Task: estimate the PBE result for a neutral Mo-on-Si antisite in MoGeSi [I4mm] (27-atom cell) (remark: doubtful).
Answer: density of states within about 0.4 eV of the Fermi level 0.365 states/eV per atom

Task: estimate the LDA result for a freestanding sheet of WSe2.
Answer: ionization potential 5.37 eV

Task: estimate the r2SCAN result for the point defect Mg_Ga (site 1 of 3) in ordered Ga0.6Al0.4Sb [Cm] (doped with 11.1% magnesium).
Answer: computed widest gap near the Fermi level 0.882 eV and computed gap between filled and empty levels 0.000 eV
In the lab, Ga0.6Al0.4Sb (alloy, F-43m) shows a band gap of 1.16 eV (300 K, cast ingot, p-type 8.6e17 to 2.8e18 cm-3, optical).

Task: estimate the rev-vdW-DF2 result for the point defect Mg_Mn in MnPS3 [C2/m] (1 out of 6).
Answer: net spin moment of the cell 5 μB and largest spin moment on one atom 4.181 μB

Task: estimate the r2SCAN result for SrHfSi3O9 [P-6c2].
Answer: mean electron mass 0.52 electron masses

Task: estimate the SCAN result for the (110) surface plane of ordered Hf0.5Zr0.5C [P4/mmm] (9.4 Å thick film) (remark: doubtful: it includes the strain energy of another functional's geometry).
Answer: surface energy 1.85 J/m²

Q: What does GW (G0W0 from PBE) give for Al2GaP3 [P3m1]?
A: The computed band gap is 2.20 eV.

Q: What does PBEsol give for the (110) surface of zinc-blende InP [F-43m] (16.6 Å film)?
A: The computed band gap is 0.97 eV.
Experiment gives bulk InP (sphalerite, F-43m) a band gap of 1.3 eV.